Simulation summary

ZnMnAl4Se8 (C2) by r2SCAN meta-GGA → magnetic moment 0.00 μB/atom
Ni2Rh3Cu (C2/c) by r2SCAN meta-GGA → magnetic moment 0.67 μB/atom
Pb8MnSi6O21 (R-3c) by r²SCAN+U → magnetic moment 0.14 μB/atom
RbNiPdF6 (C2) by r²SCAN+U → magnetic moment 0.33 μB/atom
Ba3Bi (P2_1/m) by r²SCAN+rVV10 → magnetic moment 0.21 μB/atom
NaTcF6 (R-3) by r2SCAN meta-GGA → magnetic moment 0.25 μB/atom
BiMnNbO5 (P-1) by r²SCAN+U → magnetic moment 0.00 μB/atom
V6Rh5Ir (C2/m) by r2SCAN meta-GGA → magnetic moment 0.14 μB/atom
Sc7CBr12 (R3) by r²SCAN+rVV10 → magnetic moment 0.00 μB/atom
RbTl2UBr6 (R3) by r²SCAN+U → magnetic moment 0.30 μB/atom
GeV2O6 (P-1) by r²SCAN+U → magnetic moment 0.22 μB/atom
BaSrRhO4 (I4mm) by r2SCAN meta-GGA → magnetic moment 0.15 μB/atom